Simulation summary

compound & space group & theory & volume [Å³ per atom] \\
\hline
As1 Cd1 Cu1 & No. 186 & r²SCAN & 20.8 \\